Q: What does PBE0-D3(BJ)//ωB97X-D3(BJ) give for the gas-phase dissociation GeEt4 → GeEt3 + C2H5 (remark: not checked against measurements)?
A: The bond dissociation energy at 0 K is 3.14 eV.

Q: What does ωB97M-V//ωB97X-D3(BJ) give for the gas-phase dissociation Ge(OMe)4 → Ge(OMe)3 + OCH3 (remark: not checked against measurements)?
A: The bond dissociation energy at 0 K is 3.81 eV.

Task: estimate the r²SCAN-D4//ωB97X-D3(BJ) result for the gas-phase dissociation Rh(C4H6) → Rh + 1,3-C4H6 (ligand: butadiene) (remark: not checked against measurements; a ground state's spin is unsure; an atom's spin-orbit lowering may be too small).
Answer: bond dissociation energy at 0 K 2.24 eV

Task: estimate the PBE0-D3(BJ)//ωB97X-D3(BJ) result for the gas-phase dissociation BMe(NEt2) → B(NEt2) + CH3 (remark: not checked against measurements).
Answer: bond dissociation energy at 0 K 3.14 eV

Task: estimate the r²SCAN-D4//ωB97X-D3(BJ) result for the gas-phase dissociation HfCp2(OH) → HfCp(OH) + Cp (remark: not checked against measurements).
Answer: bond dissociation energy at 0 K 4.37 eV

Task: estimate the ωB97M-V//ωB97X-D3(BJ) result for the gas-phase dissociation SiHF → SiF + H (remark: not checked against measurements).
Answer: bond dissociation energy at 0 K 3.18 eV

Task: estimate the PBE0-D3(BJ)//ωB97X-D3(BJ) result for the gas-phase dissociation SbH2Me → SbHMe + H (remark: not checked against measurements).
Answer: bond dissociation energy at 0 K 2.71 eV

Q: What does ωB97M-V//ωB97X-D3(BJ) give for the reaction InOI(g) → InO(g) + I(g) (remark: not checked against measurements)?
A: The bond dissociation energy at 0 K is 1.98 eV.

Q: What does B2GP-PLYP-D3(BJ)//ωB97X-D3(BJ) give for the gas-phase dissociation IrOF4 → IrF4 + O (remark: not checked against measurements)?
A: The bond dissociation energy at 0 K is 2.99 eV.

Task: estimate the ωB97M-V//ωB97X-D3(BJ) result for the gas-phase dissociation TiCl2(OH) → TiCl2 + OH (remark: not checked against measurements).
Answer: bond dissociation energy at 0 K 4.87 eV

Task: estimate the PBE0-D3(BJ)//ωB97X-D3(BJ) result for the gas-phase dissociation AlH(iPr) → Al(iPr) + H (remark: not checked against measurements).
Answer: bond dissociation energy at 0 K 2.05 eV

Task: estimate the ωB97M-V//ωB97X-D3(BJ) result for the unimolecular gas-phase decomposition of Te(NH2) to Te + NH2 (remark: not checked against measurements).
Answer: bond dissociation energy at 0 K 2.24 eV

Task: estimate the B2GP-PLYP-D3(BJ)//ωB97X-D3(BJ) result for the reaction SiH2ClBr(g) → SiH2Cl(g) + Br(g) (remark: not checked against measurements).
Answer: bond dissociation energy at 0 K 3.93 eV

Task: estimate the ωB97M-V//ωB97X-D3(BJ) result for the gas-phase dissociation Si(nPr)Cl3 → SiCl3 + nPr (remark: not checked against measurements).
Answer: bond dissociation energy at 0 K 3.95 eV

Q: What does ωB97M-V//ωB97X-D3(BJ) give for the gas-phase dissociation WF2Cl3 → WFCl3 + F (remark: not checked against measurements)?
A: The bond dissociation energy at 0 K is 4.52 eV.

Task: estimate the ωB97M-V//ωB97X-D3(BJ) result for the gas-phase dissociation Mo(CO)4(NMe3) → Mo(CO)4 + NMe3 (remark: not checked against measurements).
Answer: bond dissociation energy at 0 K 1.38 eV